According to PBEsol, Pᵢ in 4H-SiC (4H phase, in the +1 charge state) (remark: from a small supercell, whose images affect the defect strongly) has a smallest eigenvalue of the on-site force-constant matrix of P of 16.4 eV/Å², an on-site IFC of P (intermediate axis) of 26.8 eV/Å² and a largest eigenvalue of the on-site force-constant matrix of P of 39.5 eV/Å².
At the r2SCAN level, P_{Ga} in zinc-blende GaAs (F4̄3m) (neutral charge state) shows a P self-force constant (same in all directions) of 7.1 eV/Å².
At the r2SCAN level, P on B's site in BN (F-43m) (neutral) shows a smallest eigenvalue of the on-site force-constant matrix of P of 35.7 eV/Å², an on-site IFC of P (intermediate axis) of 53.7 eV/Å² and a largest eigenvalue of the on-site force-constant matrix of P of 57.3 eV/Å².
At the r2SCAN level, P on Al's site in alpha-Al2O3 (R-3c) (charge -2, P relaxed off the site) shows a smallest eigenvalue of the on-site force-constant matrix of P of 14.0 eV/Å², an on-site IFC of P (intermediate axis) of 14.0 eV/Å² and a largest eigenvalue of the on-site force-constant matrix of P of 18.8 eV/Å².
According to HSE06, P on B's site in cubic BAs (F-43m) (charge +2) (remark: from a small supercell, whose images affect the defect strongly) has a P self-force constant (same in all directions) of 18.8 eV/Å².
At the r2SCAN level, P on Al's site in wurtzite AlN (P63mc) (charge +2) shows a smallest eigenvalue of the on-site force-constant matrix of P of 38.8 eV/Å², an on-site IFC of P (intermediate axis) of 40.2 eV/Å² and a largest eigenvalue of the on-site force-constant matrix of P of 40.2 eV/Å².
According to r2SCAN, P on O's site in bixbyite In2O3 (Ia-3) (charge +1, P relaxed off the site) has a smallest eigenvalue of the on-site force-constant matrix of P of 9.8 eV/Å², an on-site IFC of P (intermediate axis) of 20.8 eV/Å² and a largest eigenvalue of the on-site force-constant matrix of P of 25.0 eV/Å².